Calculated properties

WS2 (space group #194), 2H, tensile loading ∥ [2-1-10], uniaxial stress state by r²SCAN+rVV10 (remark: the structure may change to another form before the highest stress) → distance between the W-S neighbours that the load stretches most (at 17.2% tensile strain) 2.505 Å, distance between the W-S neighbours that the load stretches most (at 17.5% tensile strain) 2.505 Å, distance between the W-S neighbours that the load stretches most (at 17.8% tensile strain) 2.509 Å, distance between the W-S neighbours that the load stretches most (at 18.1% tensile strain) 2.511 Å, distance between the W-S neighbours that the load stretches most (at 18.8% tensile strain) 2.515 Å, distance between the W-S neighbours that the load stretches most (at 19.4% tensile strain) 2.518 Å